Computed values

| Formula | Space group | Functional | E_form [eV atom⁻¹] |
|---|---|---|---|
| ScInN2 | P4/nmm | PET-OMAD-S (machine-learned potential) | -0.94 |